Calculated properties

Calculations on a surface Hf atom (bonded to 6 O, and to C of the adsorbate; 1.3 Å below the adsorbate-free surface's top heavy atom; one of 3 alike) beside intact adsorbed MgCp2 on bare monoclinic HfO2(-111) (coverage 0.76 per nm²) with PBEsol ΔSCF on r²SCAN+rVV10 geometries (remark: its lab check passed, but had no case like this; partly dissociated, with a bond stretched by over 18%; its calibration, in a metal, may not carry over; less sure for a transition metal in a compound) yield a Hf 4f7/2 binding energy (referenced to the vacuum level of the adsorbate-free surface, calibrated to one measured line) of 21.33 eV.